DFT results

| crystal | space group | case | method | remark | E_f [eV per atom] | lab value |
|---|---|---|---|---|---|---|
| triclinic Pd3 Pt5 Se8 | P1, No. 1 | - | DFT (r2SCAN) | doubtful: it includes the strain energy of another functional's geometry | -0.38 | - |
| Janus PtSSe | P3m1 | - | DFT (PBE) | doubtful: it includes the strain energy of another functional's geometry | -0.35 | - |
| monoclinic Al3 As6 Ga2 In1 | Cm, No. 8 | - | DFT (PBEsol) | - | -0.35 | - |
| alpha-AgF2 | Pbca | - | PBE+D3(BJ) | - | -1.09 | formation enthalpy -354 kJ/mol (298.15 K) |
| triclinic Be4 La2 O10 Sc1 Y1 | P1, No. 1 | - | revTPSS | doubtful: it includes the strain energy of another functional's geometry | -3.10 | - |
| rhombohedral Ge3 N8 Si3 | R-3m, No. 166 | - | DFT (LDA) | - | -0.84 | - |
| MgTiNi2Bi2 | R3m | - | PW91 | doubtful: it includes the strain energy of another functional's geometry | -0.29 | - |
| PdPt3Ge4 | Pm | - | r2SCAN+rVV10 | doubtful: it includes the strain energy of another functional's geometry | -0.48 | - |
| In3P2Sb | I-4m2 | - | PW91 | doubtful: it includes the strain energy of another functional's geometry | -0.15 | - |
| orthorhombic Cd1 Li2 O4 Si1 | C2221, No. 20 | - | MACE-MPA-0+D3(BJ) (machine-learned potential) | - | -2.35 | - |
| hexagonal WN (tungsten mononitride) | P63mc, No. 186 | - | PW91 | doubtful: it includes the strain energy of another functional's geometry | -0.11 | WN (phase not stated): formation enthalpy -24 kJ/mol |
| Mo4 S1 Se4 Te3 | - | atomically thin sheet | DFT (PBE) | - | -0.48 | - |